compound; space group; functional; superconducting temperature by anisotropic Eliashberg theory in r2SCAN [K]; measured
half-Heusler MgAuSn; F-43m; anisotropic Eliashberg theory in r2SCAN; 0.0; -
CuSiP2; I-42d, No. 122; anisotropic Eliashberg theory in r2SCAN; 3.2; -
ScPd2Be2Al; Cmmm; anisotropic Eliashberg theory in r2SCAN; 6.1; -
ScTiTc2; Fm-3m, No. 225; anisotropic Eliashberg theory in r2SCAN; 5.2; -
Sc2BeAl; Fm-3m; anisotropic Eliashberg theory in r2SCAN; 0.0; -
SrRh2BP; P4/nmm; anisotropic Eliashberg theory in r2SCAN; 2.2; -
CaC6; R-3m, No. 166; anisotropic Eliashberg theory in r2SCAN; 14.6; superconducting temperature 11.5 K
Mo4ReP5; P-6m2, No. 187; anisotropic Eliashberg theory in r2SCAN; 1.2; -
YMgSn; I4/mmm, No. 139; anisotropic Eliashberg theory in r2SCAN; 0.0; -
CePt5Si; P4/mmm, No. 123; anisotropic Eliashberg theory in r2SCAN; 0.0; -
Zr5Sb3Se; P63/mcm, No. 193; anisotropic Eliashberg theory in r2SCAN; 4.3; -
Zr2TcIr; Fm-3m, No. 225; anisotropic Eliashberg theory in r2SCAN; 0.0; -
TiNb10Cu; P4mm; anisotropic Eliashberg theory in r2SCAN; 16.2; -
Sr6Hg4Si; P4/mmm, No. 123; anisotropic Eliashberg theory in r2SCAN; 0.0; -
HfTaC2; R-3m; anisotropic Eliashberg theory in r2SCAN; 3.8; -
Li2ZnSi; P63/mmc, No. 194; anisotropic Eliashberg theory in r2SCAN; 0.0; -
Ba2Nb5O9; P4/mmm; anisotropic Eliashberg theory in r2SCAN; 1.7; -
Pt2PbBi; P-6m2, No. 187; anisotropic Eliashberg theory in r2SCAN; 0.7; -
BaPdSi3; I4mm, No. 107; anisotropic Eliashberg theory in r2SCAN; 3.7; -
SrAcTl2; Amm2, No. 38; anisotropic Eliashberg theory in r2SCAN; 0.7; -
CaPdSi3; I4mm, No. 107; anisotropic Eliashberg theory in r2SCAN; 3.8; -
Mg3GaN; Pm-3m; anisotropic Eliashberg theory in r2SCAN; 0.0; -
Ti2TcB2; P4/mbm; anisotropic Eliashberg theory in r2SCAN; 0.0; -
LuYAu2; Fm-3m, No. 225; anisotropic Eliashberg theory in r2SCAN; 0.9; -